Within SevenNet-0+D3(BJ) (machine-learned potential), AlGaIn2O6 in R3 is found to have a bulk modulus B of 183 GPa.